DFT results

HSE12 gives PbHgS2 (P3m1) an average volume per atom of 30.3 Å^3/atom.
DFT-PBEsol predicts that strontium silver copper phosphide (Sr₃Ag₂Cu₂P₄) (P3̄m1, #164) has a lowest q = 0 optical phonon frequency ν_opt (minus sign if imaginary) of 31.02 cm⁻¹.
PET-MAD-S 1.6 (machine-learned potential) gives tin silicide (SnSi₃) (P6̄m2, #187) a lowest q = 0 optical phonon frequency ν_opt (minus sign if imaginary) of 52.39 cm⁻¹.
DFT-PBEsol gives HgCd₂MgSeTe₃ (Cm, #8) a harmonic mean of the directional hole effective masses of 0.170 m_e, a polycrystalline shear modulus in the Voigt-Reuss-Hill approximation of 12.96 GPa, a Hill Young's modulus EH of 35.20 GPa, a highest Γ-point phonon frequency of the simulation cell of 266.6 cm⁻¹, an energy of mixing ΔE_mix (reference states: MgCd₃SeTe₃ and MgHg₃SeTe₃, both in space group Cm) of -0.544 meV atom⁻¹ and a Poisson's ratio (Voigt–Reuss–Hill average) of 0.359.
DFT-r2SCAN gives lanthanum iridium oxide (La₆IrO₁₂) (R3̄, #148) a largest atomic spin magnetic moment of 1.399 μ_B.
rev-vdW-DF2 gives Mn₂InAl intermetallic (P4/mmm, #123) a DOS within ~0.2 eV of EF of 0.437 states/eV per atom, a mean Fermi velocity ⟨vF⟩ of 4.129 10⁵ m/s, an electron spin polarization in an energy window around EF of -21.94 % and a largest atomic spin magnetic moment of 2.431 μ_B.
BEEF-vdW gives AuGeP (R3m, #160) an elastic modulus C13 of 29.38 GPa, an elastic modulus C33 of 277.7 GPa, an elastic modulus C44 of 14.10 GPa, a Poisson's ratio (Voigt–Reuss–Hill average) of 0.285, a polycrystalline longitudinal sound velocity of 3.819 km/s and a speed of sound (shear waves, polycrystal) of 2.093 km/s.
r2SCAN+SOC gives ZrAgZn intermetallic (P6̄m2, #187) a DOS within ~0.4 eV of EF of 0.523 states/eV per atom.
DFT-PBEsol gives tin germanide (SnGe₃) (R3m, #160) (under biaxial strain of -0.5% in the (0001) plane) a DOS within ~0.2 eV of EF of 0.068 states/eV per atom, a strain energy per atom of 0.530 meV atom⁻¹ and a ⟨σ∥⟩ (tension positive) of -0.671 GPa.
evGW@r2SCAN gives gamma-InSe (R3m, #160) a theoretical E_gap of 1.55 eV. Experiment gives it a band gap of 1.26 eV (γ, single crystal, 300 K, direct).
SevenNet-l3i5 (machine-learned potential) predicts that barium copper aluminum silicide (BaCuAlSi₂) (I4̄m2, #119) (+1.6% [001] uniaxial strain) (remark: without LO-TO splitting) has a highest phonon wavenumber at q = 0 (without LO–TO splitting) of 300 cm⁻¹.
TASK gives kesterite-type CuLi₂PS₄ an electron effective mass of 1.41 m_e.
DFT-PBEsol predicts that calcium platinum lead oxide (CaPtPb₂O₆) (Cmmm, #65) (+1.5% [100] uniaxial strain) has a strain energy per atom of 1.587 meV atom⁻¹ and a uniaxial tensile stress (negative in compression) of 2.365 GPa.
SevenNet-0 (machine-learned potential) predicts that magnesium lutetium niobium oxide (Mg₂LuNbO₆) (R3, #146) has an average volume per atom of 11.8 Å^3/atom.
DFT-PBEsol gives tantalum boride (TaB₂) (I4₁/amd, #141) a formation energy from the elements of -0.70 eV atom⁻¹. In experiments on TaB2 (hexagonal, P6/mmm), the formation enthalpy is -209.3 kJ/mol.
DFT-PBEsol predicts that scandium iron oxide (Sc₃FeO) (Pm3̄m, #221) (under biaxial strain of -1.5% in the (111) plane) has a total magnetic moment per atom of 0.23 μ_B/atom.
TM gives Sc₆In₄GaSn intermetallic (I4/mmm, #139) a DOS within ~0.4 eV of EF of 0.898 states/eV per atom.
DFT-HSE06 predicts that TaTi₂Ru intermetallic (P4/mmm, #123) has a DOS within ~0.2 eV of EF of 0.733 states/eV per atom and a mean Fermi velocity ⟨vF⟩ of 4.291 10⁵ m/s.
r2SCANh+SOC gives aluminum telluride (Al₂Te₅) (Cmc2₁, #36) a theoretical E_gap of 1.59 eV.
PET-MAD-S 1.6 (machine-learned potential) gives BiTeF (P6₃mc, #186) (under biaxial strain of +1% in the (0001) plane) a lowest q = 0 optical phonon frequency ν_opt (minus sign if imaginary) of 12.44 cm⁻¹.
DFT-r2SCAN predicts that Ga₃CuP₂Se₂ (P4̄m2, #115) has a ρ of 4.865 g/cm³, an average nearest-neighbor distance of 2.374 Å, a unit cell dimension a of 3.886 Å, a cell parameter along the c axis of 11.14 Å and a mean bond length between the Ga site and its 4 nearest neighbours of 2.390 Å.
SCAN predicts that In₃BP₄ (Amm2, #38) (remark: doubtful: it includes the strain energy of another functional's geometry) has a formation energy from the elements of -0.09 eV atom⁻¹.
DFT-HSE06 predicts that Ga₂CuAgTe₃S (Cm, #8) (under biaxial strain of -1.5% in the (001) plane) has a theoretical minimum direct band gap of 0.688 eV.
DFT-r2SCAN gives NbIr₇ intermetallic (Fm3̄m, #225) (lattice parameters set to ZrIr₇ values) a DOS within ~0.2 eV of EF of 0.786 states/eV per atom.